Simulation summary

1. InNZr$_{2}$, (11$\bar{2}$0) slab, slab thickness of about 10 Å, indexed in the ordered cell, In atoms nearest the surface replaced with Ga: DFT-r2SCAN work function φ 3.14 eV
2. Mn$_{2}$S$_{6}$Ta (C2/m), two-dimensional structure, 1L nanosheet: v2-sregTM work function φ 5.43 eV
3. Al$_{2}$CY$_{6}$, (111) slab, slab thickness of about 11 Å, indexed in the ordered cell, Al atoms nearest the surface replaced with Sn: DFT-r2SCAN work function φ 3.53 eV
4. TeTi$_{3}$, (111) slab, around 7 angstroms thick, outermost titanium swapped out for hafnium: DFT-r2SCAN work function φ 4.00 eV
5. GeNi$_{3}$Pd$_{2}$Si$_{3}$ (Amm2), (010) face, d$_{slab}$ = 16.1 Å: DFT-r2SCAN work function φ 4.82 eV
6. AuCu$_{2}$Mg$_{3}$Y$_{3}$ (P$\bar{6}$2m), (10$\bar{1}$0) face, d$_{slab}$ = 19.2 Å: DFT-r2SCAN work function φ 3.10 eV
7. In$_{2}$Mg$_{5}$Sn$_{2}$ (C2/m), (001) face, d$_{slab}$ = 6.2 Å: DFT-HSE06 work function φ 3.84 eV
8. La3Pt2Cu4, (001) film, about 8 Å thick ({10-11} on the underlying hexagonal axes), with Ag for the outermost Cu: DFT-PBEsol work function φ 3.54 eV